| crystal | symmetry | system | functional | remark | surface energy σ [J/m2] |
|---|---|---|---|---|---|
| orthorhombic CaAl2O4 (monocalcium aluminate) | Pna21 | (110) facet | r²SCAN | may be polar | 1.60 |
| orthorhombic BaY2ZnO5(112) surface | Pnma | - | r²SCAN | - | 1.17 |
| trigonal Sr5Ta4O15(10-13) surface | P-3m1 | - | r2SCAN+rVV10 | - | 1.34 |
| rhombohedral TaNb2Be9(0001) surface | R-3m | - | r²SCAN | - | 2.81 |
| orthorhombic ZnGa2GeN4(010) surface | Pmn21 | - | r2SCAN+rVV10 | - | 2.04 |
| monoclinic K2ZnBr4 (potassium tetrabromozincate) | P21/m | (101) facet | r2SCAN+rVV10 | - | 0.21 |
| beta-As2Te3 | R-3m | (0001) surface | r2SCAN+rVV10 | - | 0.18 |
| tetragonal Ca2Pt7AlP3(118) surface | I-4m2 | - | r²SCAN | - | 1.25 |
| orthorhombic Sc2Ir3Al(131) surface | Cmmm | - | GGA-PBEsol | - | 2.08 |
| orthorhombic Y4AsTe3(201) surface | Cmmm | - | r²SCAN | - | 0.49 |
| monoclinic Ni2Te3O8(111) surface | C2/c | - | r²SCAN | - | 0.45 |
| orthorhombic Ba2Au3Pb5(021) surface | Ibam | - | r²SCAN | - | 0.50 |
| monoclinic TlAuBr4(101) surface | C2/c | - | r2SCAN+rVV10 | - | 0.22 |
| orthorhombic La11InGa20O48(101) surface | F222 | - | r²SCAN | - | 1.43 |
| rhombohedral Cd4BeTe5(11-20) surface | R3m | - | r²SCAN | - | 0.20 |
| Sr16Ru15O48 | P-1 | (100) surface | r²SCAN | - | 1.17 |
| orthorhombic CaPd5P2(110) surface | Immm | - | r²SCAN | - | 1.06 |
| tetragonal DyCu2Ge2(116) surface | I4/mmm | - | r²SCAN | - | 1.24 |
| Ba8Sr7CdTi16O48 | I4mm | (001) surface | r²SCAN | - | 1.13 |
| orthorhombic Nd2CuSn6(101) surface | Cmmm | - | r²SCAN | - | 0.85 |
| orthorhombic C8O4Se2(120) surface | Pnnm | - | r2SCAN+rVV10 | - | 0.19 |
| trigonal Sc2IrO6(10-11) surface | P321 | - | r²SCAN | may be polar | 1.44 |
| fcc ruthenium(110) surface | - | - | r²SCAN | - | 2.99 |
| trigonal PrIrCl(0001) surface | P-3m1 | - | r2SCAN+rVV10 | - | 0.11 |
| keithconnite (Pd20Te7) | - | (11-23) facet | r²SCAN | - | 0.94 |
| Ho3PbN | Pm-3m | (110) surface | r²SCAN | - | 1.12 |
| hexagonal K6MgO4(11-20) surface | P63mc | - | r²SCAN | - | 0.35 |
| cubic CuAl5S8(100) surface | F-43m | - | r²SCAN | may be polar | 0.52 |
| tetragonal CeRh2As2(112) surface | P4/nmm | - | r²SCAN | - | 0.89 |
| RuBe2Zn | P4/mmm | (111) surface | r²SCAN | - | 1.85 |
| tetragonal WNi6Zn(111) surface | P4/mmm | non-spin-polarized | r²SCAN | - | 2.65 |
| orthorhombic YNiC2(211) surface | Amm2 | non-spin-polarized | r²SCAN | - | 1.77 |